DFT results

- ordered Sn1.5Ge0.5SiN4 (space group Pm), neutral Si vacancy (V_Si) (site 2 of 2), 28-atom simulation cell: PBE mean radial displacement of the defect's first coordination shell (positive outward) 0.141 Å, max. displacement of host atoms 0.334 Å
- TaNbN (space group P31m): PET-MAD-S 1.6 (machine-learned potential) formation enthalpy -1.05 eV per atom
- ordered In0.5Al0.5N (space group I-42d), neutral N vacancy (V_N), 32-site supercell, all Δμ = 0 relative to the elemental phases: PBE E_f 2.86 eV
- ordered MgSn0.5Si0.5N2 (space group I-4), neutral Mg vacancy (V_Mg) (site 2 of 2), 32-site supercell, all Δμ = 0 relative to the elemental phases: PET-OMat-S+D3(BJ) (machine-learned potential) E_f 6.69 eV